DFT (PBEsol) run on B20 RhGe in P213 (remark: doubtful) finished: average DOS within approximately ±0.2 eV of the Fermi level = 0.212 states/eV per atom
DFT (PBEsol) run on Heusler LiIrGa₂ (110), 8.5 Å thick film finished: average DOS within approximately ±0.2 eV of the Fermi level = 0.399 states/eV per atom